crystal & symmetry & case & method & remark & Sn 3d core-level shift with respect to Sn_Ga in the +1 charge state [eV] \\
\hline
wurtzite gallium(III) nitride & P63mc & pair made of a Sn-on-Ga substitution and a B-on-Ga substitution, charge +1, atom: Sn with 4 N at 2.04 to 2.08 Å, part of the defect & PBEsol ΔSCF on r2SCAN geometries & such values missed their lab check, which had only other elements & 0.00 \\